When Sc3TiO2 (P63/mmc) (at 6 GPa) is calculated with DFT (PBEsol), the density of states within about 0.4 eV of the Fermi level is 0.667 states/eV per atom.
When orthorhombic Al4NbO10Zr (Amm2) is calculated with DFT (r2SCAN), the density of states within about 0.4 eV of the Fermi level is 0.255 states/eV per atom.
We ran rMS-RPBEl on hexagonal As2Sb2TiZr3 (P-6m2) and found that its density of states within about 0.4 eV of the Fermi level is 0.367 states/eV per atom.
We ran vdW-DF3-opt2 on orthorhombic Cu4GaInZr10 (Cmmm) (at 15 GPa) and found that its density of states within about 0.4 eV of the Fermi level is 0.764 states/eV per atom.
When 4Hb-Se2Ta is calculated with TM, the density of states within about 0.4 eV of the Fermi level is 0.547 states/eV per atom.
When monoclinic B2Mn5 (C2/c) is calculated with DFT (PBEsol), the density of states within about 0.4 eV of the Fermi level is 1.090 states/eV per atom, the spin polarisation near the Fermi level is 8.20 % and the largest spin moment on one atom is 1.040 μB.
When tetragonal BiO4Sc7Te8 (I4mm) is calculated with DFT (PBEsol), the density of states within about 0.4 eV of the Fermi level is 0.196 states/eV per atom.
We ran DFT (r2SCAN) on monoclinic AsSc3Se5Y3 (Cm) and found that its density of states within about 0.4 eV of the Fermi level is 0.488 states/eV per atom.
When Fe4Pd4Pt5 (I4/m) is calculated with DFT (PBEsol), the density of states within about 0.4 eV of the Fermi level is 0.853 states/eV per atom, the spin polarisation near the Fermi level is -36.41 % and the largest spin moment on one atom is 3.141 μB.
When Co2AgCu (R-3m) (spins up-down-up-down) is calculated with DFT (PBEsol), the density of states within about 0.4 eV of the Fermi level is 1.563 states/eV per atom and the largest spin moment on one atom is 1.202 μB.
We ran LAK on Magnéli phase O17V9 (+1.5% biaxial strain in the (001) plane) (remark: doubtful: the cells may differ in a second way, such as a distortion that only some of them made, so their differences needn't come from the stated change) and found that its density of states within about 0.4 eV of the Fermi level is 0.363 states/eV per atom and its largest spin moment on one atom is 1.472 μB.
We ran DFT (PBEsol) on TiMnFe2Ir2Al2 (P-4m2) (P-4m2 order with 67% unlike pairs) and found that its density of states within about 0.4 eV of the Fermi level is 0.568 states/eV per atom, its spin polarisation near the Fermi level is 62.83 %, its largest spin moment on one atom is 2.891 μB and its energy relative to the P-4m2 order with 100% unlike pairs is 43.24 meV/atom.
We ran DFT (PBEsol) on tetragonal O6PdSr2Zr (P4/mmm) (P4/mmm order with 33% unlike pairs) and found that its density of states within about 0.4 eV of the Fermi level is 0.610 states/eV per atom and its energy relative to the Fm-3m order is 81.89 meV/atom.
We ran DFT (PBEsol) on triclinic Co5MoRuW (P1) and found that its density of states within about 0.4 eV of the Fermi level is 0.900 states/eV per atom and its energy relative to the Amm2 order is -0.010 meV/atom.
We ran hybrid DFT (HSE06) on triclinic MoNbPt2Si6W (P1) (remark: doubtful: the average over energy may be far from the value at the Fermi level itself, and can even change the other way) and found that its density of states within about 0.4 eV of the Fermi level is 0.351 states/eV per atom.
When orthorhombic Al6Ta3W2 (Cmmm) is calculated with DFT (r2SCAN), the density of states within about 0.4 eV of the Fermi level is 0.451 states/eV per atom.
We ran PBEsol+D3(BJ) on trigonal AsGa2P (P-3m1) (on the lattice of Al2PAs) and found that its density of states within about 0.4 eV of the Fermi level is 0.344 states/eV per atom.
When Nb10Cr (C2/m) is calculated with DFT (PBEsol), the density of states within about 0.4 eV of the Fermi level is 1.303 states/eV per atom.
When monoclinic Hf2KO6Pb (C2/c) is calculated with hybrid DFT (HSE06), the density of states within about 0.4 eV of the Fermi level is 0.157 states/eV per atom.
We ran DFT (PBEsol) on monoclinic Ge4Ti3Zr2 (P21/c) (+2.4% biaxial strain in the (001) plane, other dimensions held) and found that its density of states within about 0.4 eV of the Fermi level is 0.636 states/eV per atom, its energy relative to the unstrained cell is 18.34 meV/atom and its mean in-plane stress, positive in tension is 7.555 GPa.
When monoclinic Au2InSn (Pm) (Pm order with 0% unlike pairs) is calculated with DFT (LDA), the density of states within about 0.4 eV of the Fermi level is 0.393 states/eV per atom.
When orthorhombic Co2FeNb3Ti6 (Cmmm) is calculated with DFT (r2SCAN), the density of states within about 0.4 eV of the Fermi level is 0.802 states/eV per atom, the spin polarisation near the Fermi level is 5.12 % and the largest spin moment on one atom is 1.188 μB.
We ran DFT (PBEsol) on trigonal CoGe2Ir3 (P3m1) and found that its density of states within about 0.4 eV of the Fermi level is 0.682 states/eV per atom, its spin polarisation near the Fermi level is -26.70 % and its largest spin moment on one atom is 1.253 μB.
We ran DFT (PBEsol) on tetragonal Al2Fe2Y (I4/mmm) (spins alternating (110) planes) and found that its density of states within about 0.4 eV of the Fermi level is 1.035 states/eV per atom, its largest spin moment on one atom is 0.844 μB and its energy relative to the ferromagnetic start is 0.05 meV per Fe atom.